Calculated properties

[RPBE ΔSCF on r2SCAN+rVV10 geometries] pristine ruthenium (0001) substrate, surface Ru atom (bonded to 9 Ru, and to In of the adsorbate; level with the adsorbate-free surface's top heavy atom; one of 3 alike) beside the adsorbed product of the step InMe3 → InMe2* + Me*, θ = 0.99 nm⁻² (remark: its lab check passed, but had no case like this; the product may have lower forms): ruthenium 3d5/2 electron binding energy below the Fermi level after calibration against a single experimental peak = 279.66 eV, XPS chemical shift of Ru 3d5/2 from the substrate component = -0.34 eV